Calculated properties

crystal; symmetry; theory; computed Eg^dir [eV]
NiSiF6; R-3, rhombohedral; HSE; 6.39